Calculated properties

[BLYP] α-Sr2CrO4, magnetic ordering: UUD: total magnetic moment per atom = 0.06 Bohr magnetons per atom
[DFT-r2SCAN] Au1 Ba4 Rh1 in C2/m: E_form = -0.41 eV atom⁻¹